DFT results

- In$_{2}$Al$_{5}$P$_{6}$As (space group #160), under biaxial strain of +1.5% in the (11$\bar{2}$0) plane: DFT-PBEsol hole mass (harmonic mean over directions) 0.307 m_e, energy relative to the unstrained cell 4.751 meV/atom, mean in-plane stress, positive in tension 2.290 GPa
- boron iodide (BI$_{3}$) (space group #176), external pressure of 6 GPa: DFT (LDA) hole mass (harmonic mean over directions) 0.503 m_e